Calculated properties

Calculations on rhombohedral In3Al (R-3m) with r2SCAN yield an interband ε2 (3 eV) of 3.4 and an interband ε2 (5 eV) of 0.71.
With r2SCAN+rVV10, we obtain for K2Sc2PuS6 (C2/m) an effective density of valence states at 300 K of 3.5e+19 per cm³, a distance to the next valence band of its spin of 0.42 eV and a distance to the valence top of the other spin of 0.60 eV.
Calculations on monoclinic Ba5RhIn (C2/c) with r2SCAN (remark: elastically unstable) yield an elastic constant (C46) of 1.8 GPa.
With r2SCAN+rVV10, we obtain for triclinic CdGaAlTeS3 (P1) a mean Bader basin volume (Cd) of 20.9 Å³, a mean Bader basin volume (Ga) of 13.7 Å³, a mean Bader basin volume (Al) of 5.9 Å³, a mean Bader basin volume (Te) of 40.6 Å³ and a mean Bader basin volume (S) of 31.0 Å³.
With r2SCAN+rVV10, we obtain for triclinic VSiTe3 (P-1) an electrons per atom (filled shells, V 3d) of 3.8, a band centre from the Fermi level (filled shells, V 3d) of -1.24 eV, an electrons per atom (filled shells, Si 3p) of 2.6, an electrons per atom (filled shells, Te 5s) of 1.8, a band centre from the Fermi level (filled shells, Te 5s) of -10.96 eV and an electrons per atom (filled shells, Te 5p) of 4.3.
With r2SCAN+rVV10, we obtain for rhombohedral La8SnSb3Te4 (R-3m) a states at Fermi level with spin-orbit coupling of 0.42 per eV per atom.
Calculations on monoclinic AgSc2PuO8 (C2/m) with r2SCAN shifted to the HSE06 gap yield a refractive index at long wavelengths of 2.42, an electronic permittivity of 5.85, a refractive index at 589 nm of 2.63, a birefringence at long wavelengths of 0.473, a birefringence at 589 nm of 0.643 and an onset of direct absorption at 1 per μm of 2.70 eV.
With r2SCAN, we obtain for orthorhombic Mg2NiZn (Imm2) a wavelength (dip in reflectance) of 670 nm and a reflectance (dip in reflectance) of 52 %.
With r2SCAN+rVV10, we obtain for tetragonal Cs2YbIBrCl2 (I4mm) a hole mass (in the ab plane) of 33 m_e.
With r2SCAN, we obtain for orthorhombic Sr2PtAg (Amm2) an electrons per atom (filled shells, Pt 5d) of 9.5, a band centre from the Fermi level (filled shells, Pt 5d) of -2.54 eV, an electrons per atom (filled shells, Ag 4d) of 9.9 and a band centre from the Fermi level (filled shells, Ag 4d) of -5.23 eV.
Calculations on Cs3Hg2CdF9 (P-3m1) with r2SCAN yield a volume of 18.8 Å³ per atom.
With HSE06, we obtain for monoclinic LaGeF7 (P21/c) a calculated band gap of 8.88 eV.
With r2SCAN shifted to the HSE06 gap, we obtain for monoclinic K(H2SO4)(HSO4) (P21/c) a refractive index at 589 nm (at 8° from c) of 1.49, a refractive index at 589 nm (along b) of 1.52 and a refractive index at 589 nm (nearly perpendicular to the bc plane) of 1.54.
Calculations on monoclinic Ni5RhTe12 (C2/m) with r2SCAN+rVV10 yield a field gradient Vzz (Rh) of 3.09 ×10²¹ V/m² and a field gradient's asymmetry (Rh) of 0.06.
With r2SCAN+rVV10, we obtain for orthorhombic BaCrSe3 (C2221) a magnetic moment of 0.00 μB per atom.
With r2SCAN+rVV10, we obtain for Sr7Sb3O2 (I4/mmm) an interband ε2 (0.5 eV) of 14, an interband ε2 (0.75 eV) of 9.5, an interband ε2 (1 eV) of 6.3, an interband ε2 (1.25 eV) of 2.5, an interband ε2 (1.5 eV) of 1.5 and an interband ε2 (2 eV) of 0.16.